Computed values

r²SCAN on HSE06 geometries run on aluminum nitride, Mg at the Al position complexed with Ti at the Al position, charge +1, spin 1/2, about Cs symmetry, nucleus: N with 4 Al at 1.89 to 1.90 Å, 2.9 Å from the atom with the most spin, mean of 2 alike finished: quadrupole coupling eQVzz/h of ¹⁴N = 0.40 MHz, net spin on the atom (in its Voronoi cell) = 0.062 electrons